Compound & Space group & Case & Method & Remark & Result \\
\hline
a-InGaZnO (In:Ga:Zn = 4:1:1) & - & O atom (bonded to 4 In; 3.34 Å from the defect) at an O vacancy (charge +2; the missing O was bonded to 3 In and 1 Zn; nearest metals Zn at 2.1 Å, In at 2.4 Å, In at 2.7 Å, In at 2.8 Å and Ga at 3.2 Å) & LAK on r²SCAN geometries & such values missed their lab check; a learned potential made the glass; includes a lasting rearrangement of the glass; the sign means little, as η is near 1 & ¹⁷O quadrupole coupling constant (C_Q) 2.50 MHz \\
HCN on Ir(111) with 3.9 preadsorbed C atoms per nm² & - & A = 1.03 nm² & rev-vdW-DF2 & the search may have missed a lower arrangement of the layer & closest N(ads)–Ir(surf) contact 1.95 Å; d(C–H) in the adsorbate 1.07 Å; d(C–N) in the adsorbate 1.16 Å \\
cubic NiAl & Pm$\bar{3}$m & Al self-interstitial, (Al-Al)_Al dumbbell interstitial, ~⟨01-1⟩ orientation & r²SCAN + dilute-defect thermodynamics & not checked against measurements & Arrhenius formation energy at 300 °C at exact stoichiometry 5.94 eV; Arrhenius formation energy at 300 °C in Al-rich material (0.2 at.% excess Al) 5.25 eV; Arrhenius formation energy at 300 °C in Ni-rich material (0.2 at.% excess Ni) 6.28 eV \\
clean Ru(0001) & - & reaction [C6H6N]* + AlMe3 → Me* + [C6H6N]AlMe2* (AlMe3 = trimethylaluminium) at a full inhibitor layer of aniline (bound by aniline → C6H6N* + ½ H2; 1.9 per nm²), 1.57 nm² supercell, gas pressure 10 Pa & transition-state theory on rev-vdW-DF2//r²SCAN+rVV10 & not checked against measurements; a higher saddle may lie on the way; from a constrained structure, not a true saddle; the product can fall back, so it assumes a further step that takes 1 s; with estimated vibrations & lg(r$_{net}$ / s⁻¹) per site, competing pathways excluded, T = 150 °C -2.4; lg(r$_{net}$ / s⁻¹) per site, competing pathways excluded, T = 250 °C -3.1; lg(r$_{net}$ / s⁻¹) per site, competing pathways excluded, T = 350 °C -4.9 \\
Y/Sb-substituted TiO$_{2}$ with the α-PbO$_{2}$ crystal structure (1 Ti-site Y and 1 Ti-site Sb per 8 f.u.) & - & stress-free, lowest-energy arrangement identified & HSE06 on r²SCAN+rVV10 geometries & the same calculation in r2SCAN+rVV10 missed its lab check; these methods wrongly put other TiO2 phases below rutile; the α-PbO2-type cell's phonons weren't tested & total energy with respect to the rutile phase -39.5 meV per formula unit \\
gaseous GeMe3(acac) & - & acac: acetylacetonato & PBE0-D3(BJ) & - & permanent dipole moment 1.61 D; highest occupied molecular orbital eigenvalue, ε$_{HOMO}$ -6.65 eV; calculated H-L gap 5.70 eV; zero-point vibrational energy 584.7 kJ/mol; S° at T = 298 K 532 J/(mol K); harmonic vibrational frequency of the most intense IR band 1611 cm^-1 \\
clean TiN (100) facet & - & reaction InCp → C5H4In* + H* (by C-H scission, with the H going to the surface's N; InCp = (cyclopentadienyl)indium), supercell area of 1.16 nm² & r²SCAN+rVV10 & its electronic state is in doubt & d$_{TS}$(H–N) of the bond formed in the reaction 1.24 Å; d$_{TS}$(C–H) of the bond cleaved in the reaction 1.51 Å; lower bound on the magnitude of the imaginary vibrational frequency at the transition state 1134 cm^-1 \\
α-cristobalite SiO2(101) with 4.9 single silanols per nm² & - & band of the torsion of OH bonded to Si (mixed with the bend of OH bonded to Hf; one mode per cell) at the reacting site after the step Hf-O-H* + SiH3(NiPr2) → Hf-O-SiH3* + HNiPr2 (earlier: HfCl4 binds at O-H and loses Cl as HCl, then H2O replaces the grafted group's Cl with OH, releasing HCl (three times)), 1.6 nm² cell & PBEsol & not checked against measurements; the product may have lower forms; rough, from few k-points & I$_{IR}$ per cell (in-plane, x + y) 34 km/mol \\
near-interface Al_Zn plus H in an a-Al$_{2}$O$_{3}$/a-InGaZn$_{4}$O$_{7}$ stack & - & 2.3 Å from interface 1 on the amorphous InGaZn$_{4}$O$_{7}$ side & HISS & one site in one model; not checked against measurements & dissociation energy for release of a free H atom, E$_{F}$ = E$_{VBM}$ of a-InGaZn$_{4}$O$_{7}$ 5.46 eV; E$_{bind}$ of H (isolated-atom reference, positive = stable against loss of the atom), E$_{F}$ at mid-gap of amorphous InGaZn$_{4}$O$_{7}$ 3.76 eV; dissociation energy for release of a free H atom, E$_{F}$ = E$_{CBM}$ of a-InGaZn$_{4}$O$_{7}$ 2.06 eV \\
aqueous Si-Si bond oxidation reaction SiH$_{2}$(OH)-SiH$_{2}$SiH$_{3}$ + H$_{2}$O$_{2}$ (cluster model of silicon) & - & 1 M etchant, +3 explicit H2O, multi-step oxidation & r²SCAN-D4/SMD//B3LYP-D4 & this method missed its lab check & ΔG$_{RC}$ relative to isolated reactants (T = 25 °C) 17.1 kJ/mol; G$_{rel}$ of the Si–O bond-forming, H-transfer transition state TS1 (25 °C, zero at separated reactants) 59.8 kJ/mol; ΔG of the adduct intermediate with respect to the separate reactants at 25 °C 58.2 kJ/mol; Gibbs energy at 25 °C of the second activated complex (formation of Si–O, scission of Si–Si and O–O, transfer of hydrogen) taking the separated reactants as zero 56.4 kJ/mol; G$_{rel}$ of the product complex (25 °C, reference: infinitely separated reactants) -495.7 kJ/mol \\
the reaction Al(CH3)Cl2* → Al(CH3)Cl* + Cl* on Mo(111) & - & - & rev-vdW-DF2 & this method puts whole depositions too far uphill & reaction energy at infinite separation of the adsorbed species -0.13 eV \\
tetragonal MoSi$_{2}$ & I4/mmm & Re-on-Si substitution & r2SCAN & - & relaxation volume in a 225-site supercell 6.7 Å^3; distance from the point-defect atom to the closest molybdenum atom 2.53 Å; Δr(Re), displacement of the defect atom from the site centre 0.08 Å; Bader charge of the Re defect atom -0.20 e; local magnetic moment of the Re defect atom, positive when parallel to the cell's total moment 0.89 μB \\
[Ni(OH)$_{4}$(H$_{2}$O)]²⁻(aq) & - & square pyramidal, triplet & B3LYP-D4/C-PCM with 12 explicit outer waters & - & mean bond length ⟨Ni–OH⟩ 2.028 Å; average Ni–O$_{w}$ bond distance 2.187 Å; number of solute–outer water hydrogen bonds with the solute as donor 3; count of accepted hydrogen bonds from outer-sphere water 9 \\
reactant complex of the gas-phase reaction Al(CH3CH(CH3)O)(CH3)2 + Si(NH2)(OSiH3)3 → Al(NHSi(OSiH3)3)(CH3)2 + CH3CH(CH3)OH & - & singlet; second reactant: a molecular model of an amino group on oxide; surface modeled: silicon oxynitride & ωB97X-D3(BJ) & - & ΔS(298 K, 1 bar) relative to separated reactants -259.2 J/(mol K); sum of Hirshfeld charges on the atoms of the first reactant -0.20 e \\
single gas-phase pair of neutral Li and Mg atoms & - & lowest state found, impact parameter b = 0, vs. E$_{cm}$ & scalar-relativistic r²SCAN & not checked against measurements & distance of closest approach at 1000 eV 0.1891 Å; distance of closest approach at 3000 eV 0.0979 Å \\
H atom elimination from LaH$_{2}$(OH) upon gas-phase electron capture to leave the LaH(OH)⁻ anion & - & - & r²SCAN-D4//ωB97X-D3(BJ) & not checked against measurements & thermochemical onset at 0 K 2.27 eV \\
polar orthorhombic (Pca21) Hf$_{0.5}$Zr$_{0.5}$O$_{2}$ with Sc on 6.25% of the cation sites and compensating vacancies on 1.56% of the O sites & - & (111)-oriented film, ε = 0% (biaxial), one Hf$_{15}$Zr$_{15}$Sc$_{2}$O$_{63}$ special quasirandom structure, monodomain, x1 along the long cell axis, x3 along P referenced to fluorite & LDA & not checked against measurements & elastic constant C$_{44}$ 84 GPa; elastic constant C$_{55}$ 89 GPa; elastic constant C$_{66}$ 125 GPa \\
a-InGaO (In:Ga = 1:1) & - & 36 In atoms, defect-free, melt-quenched sample 2 & r2SCAN & such values missed their lab check, which had only other elements; a learned potential made the glass & mean absolute C_Q(¹¹⁵In) (all sites) 219 MHz; mean absolute ¹¹⁵In C_Q of the 13 InO5 sites 219 MHz; mean absolute ¹¹⁵In C_Q of the 23 InO6 sites 219 MHz \\
beta-Si$_{3}$N$_{4}$ & - & P-on-N substitution, N site with 3 Si ligands, mean bond length 1.73 Å, net spin moment 0 μB when the charge is +2 and 1 μB when it is +1 & HISS + one-dimensional multiphonon theory with HSE06 coupling & one charge is never the lowest (negative U); such values missed their lab check badly, and real capture can be far faster & direct MPE hole capture cross section at 300 K (initial charge +1) 2.6e-18 cm² \\
isolated slab with 8 metal-atom layers built from bulk ferroelectric Pca21 Hf$_{0.5}$Zr$_{0.5}$O$_{2}$ in the (011) orientation & - & polarization along c, alternating Hf and Zr planes, 3 O replaced by NH per 37 Å² cell on each surface & LDA on r²SCAN+rVV10 geometries & not checked against measurements; includes the effect of the field from its faces' net charge; it may have no barrier to the lower form; only metastable & surface excess energy per unit area, averaged over the top and bottom surfaces and referenced to the crystal and free NH$_{3}$ and H$_{2}$O at 0 K 3.085 J/m²; energy measured from bulk monoclinic (P21/c) and reservoirs of free NH$_{3}$ and H$_{2}$O at 0 K 945.5 meV per cation \\
a-InGaZnO (In:Ga:Zn = 2:1:2) & - & O atom (bonded to 1 In and 3 Zn; 3.04 Å from the defect) at interstitial H (charge -1; as a hydroxyl; nearest metals Zn at 2.3 Å, In at 2.5 Å, Zn at 2.5 Å, In at 2.6 Å and Ga at 2.7 Å) & r2SCAN & not checked against measurements; a learned potential made the glass; it may ionize in a larger cell; metals trap two of the electrons, and in HSE06 such forms are almost never as stable as charge +1; includes a lasting rearrangement of the glass; without the cell's charged background, about 0.2 eV higher per unit of positive charge; with the core hole its sign may differ & initial-state ΔBE(O 1s) vs. the O mean in the defect-free film 0.13 eV; ΔE$_{B}$(O 1s, initial state) with respect to the same site in the defect-free cell -0.34 eV \\
process FeS(g) + e⁻ → Fe(g) + S⁺(g) + 2e⁻ & - & - & PBE0-D3(BJ)//ωB97X-D3(BJ) & not checked against measurements & thermochemical onset at 0 K 13.78 eV \\
F interstitial in 1:4:1 (In:Ga:Zn) amorphous In-Ga-Zn oxide & - & fluoride site at q = -1, bond lengths F–Ga 1.84 Å and F–Zn 2.44 Å, E$_{F}$ at the CBM, referenced to ½F$_{2}$ & HISS & a learned potential made the glass; not checked against measurements; one site in one model & defect formation energy, q = -1 -4.65 eV \\
monoclinic ZrO2 & P21/c & C on O's site next to a vacancy of O, charge -1, spin 1/2, on the O site with 4 Zr at a mean 2.21 Å and the O site with 3 Zr at a mean 2.09 Å, about C1 symmetry, nucleus: O with 3 Zr at 2.05 to 2.16 Å, 3.6 Å from the atom with the most spin & r²SCAN on HSE06 geometries & - & ¹⁷O quadrupolar coupling constant C$_{Q}$ 0.83 MHz; spin-up minus spin-down electron count in the atom's Voronoi cell 0.035 electrons \\